| formula | system | functional | remark | result |
|---|---|---|---|---|
| ZrO2:Ti (Pca2₁, Ti on 6.25% of cation sites) | (001)-oriented film at -2% biaxial strain, single Zr30Ti2O64 special quasirandom structure, lowest unconstrained polarization-switching path found for 32 formula units | r²SCAN+rVV10 | not checked against measurements; the path passes a structure below both polar states | polarization reversal barrier 26.1 meV per formula unit |
| Pca2₁ HfO2 with 6.25% In on cation sites, compensated by vacancies on 1.56% of O sites | no applied stress, one quasirandom Hf30In2O63 supercell, lowest-energy route found for polarity inversion of 32 f.u., path unconstrained | DFT-PBEsol | not checked against measurements | polarization reversal barrier 53.7 meV per formula unit |
| HfO2:Ce (Pca2₁, Ce on 6.25% of cation sites) | biaxially strained (0%) (111) film, single Hf30Ce2O64 SQS, coherent polarization reversal by exchange of the polar and nonpolar spacer layers | DFT-PBEsol | not checked against measurements; another path to the same state is lower | polarization reversal barrier 79.7 meV per formula unit |
| Pca2₁ HfO2 with 6.25% Co on cation sites, compensated by vacancies on 3.12% of O sites | no applied stress, one quasirandom Hf30Co2O62 supercell, lowest-energy route found for polarity inversion of 32 f.u., path unconstrained | HSE06 on r²SCAN+rVV10 geometries | not checked against measurements | polarization reversal barrier 42.5 meV per formula unit |
| ferroelectric Pca21-phase Hf0.25Zr0.75O2 with uncompensated V_O (6.25% of O sites) | fully relaxed, one Zr24Hf8O60 SQS, uniform shift-across (SA) switching path through Pbcm, O passing through the cation planes | DFT-PBEsol | not checked against measurements | polarization reversal barrier 107.7 meV per formula unit; reaction energy of polarization switching, E_final − E_initial, without dopant rearrangement 11.3 meV per formula unit; Psp (half the switching charge along c) 62.5 μC/cm² |
| Pca2₁ ZrO2 with 3.12% Ba on cation sites, compensated by vacancies on 1.56% of O sites | (001) thin film, in-plane biaxial strain -3%, one Zr31BaO63 quasirandom supercell, homogeneous ferroelectric switching along the Pbcm path in which O²⁻ penetrates the cation planes | DFT-PBEsol | not checked against measurements | polarization reversal barrier 94.5 meV per formula unit; reaction energy of polarization switching, E_final − E_initial, without dopant rearrangement -0.1 meV per formula unit; Psp (half the switching charge along c) 60.6 μC/cm² |
| polar o-ZrO2 co-doped with cation-site Sc (3.12%) and anion-site F (1.56%) | zero stress, one Zr31ScO63F SQS supercell, coherent switching path through the t-phase | DFT-r2SCAN | not checked against measurements | polarization reversal barrier 43.3 meV per formula unit; reaction energy of polarization switching, E_final − E_initial, without dopant rearrangement 3.8 meV per formula unit; Psp (half the switching charge along c) 50.4 μC/cm² |
| polar orthorhombic (Pca21) Hf0.5Zr0.5O2 with Ga on 6.25% of the cation sites, Sc on 6.25% of the cation sites and compensating vacancies on 3.12% of the O sites | stress-free, one quasi-random Hf14Zr14Ga2Sc2O62 cell, lowest unconstrained path found for polarization reversal in 32 formula units | DFT-PBEsol | not checked against measurements; a more distorted form of the stress-free polar phase is lower | polarization reversal barrier 28.3 meV per formula unit |
| wz-Ga0.75Sc0.25N with a cation-site Lu concentration of 4.17% | no applied stress, one quasirandom Ga34Sc12Lu2N48 supercell, lowest-energy route found for polarity inversion of 48 f.u., path unconstrained | HSE06 on r²SCAN+rVV10 geometries | not checked against measurements | polarization reversal barrier 80.4 meV per formula unit |
| polar o-HfO2 co-doped with cation-site Sc (6.25%) and anion-site F (3.12%) | zero stress, one Hf30Sc2O62F2 SQS supercell, coherent switching path through the t-phase | r²SCAN+rVV10 | not checked against measurements | polarization reversal barrier 88.1 meV per formula unit; reaction energy of polarization switching, E_final − E_initial, without dopant rearrangement 6.9 meV per formula unit; Psp (half the switching charge along c) 51.2 μC/cm² |
| Pca2₁ ZrO2 with 6.25% Sb on cation sites, compensated by vacancies on 1.56% of O sites | zero stress, one Zr30Sb2O63 SQS supercell, coherent switching path through the t-phase | HSE06 on r²SCAN+rVV10 geometries | not checked against measurements | polarization reversal barrier 38.2 meV per formula unit |
| HfO2:Ti (Pca2₁, Ti on 9.38% of cation sites) | fully relaxed, one Hf29Ti3O64 SQS, uniform shift-across (SA) switching path through Pbcm, O passing through the cation planes | r²SCAN+rVV10 | not checked against measurements | polarization reversal barrier 146.6 meV per formula unit; reaction energy of polarization switching, E_final − E_initial, without dopant rearrangement 0.1 meV per formula unit; Psp (half the switching charge along c) 70.5 μC/cm² |